Compound & System & Method & Remark & Ligand O–Cr Wiberg bond order & WBI of the Cr–O(hydroxide) bond & Lowest Cr–OH2 Wiberg bond index & max Wiberg BO for Cr–aqua bonds \\
\hline
aqueous [Cr(NO3)(OH)(H2O)4]⁺ & octahedral, quartet, ligand bound by 1 O; ligand, in any protonation state: nitrate & ωB97M-V/SMD//B3LYP-D4 with no outer waters & a structure keeps a stray imaginary mode & 0.37 & 0.70 & 0.27 & 0.33 \\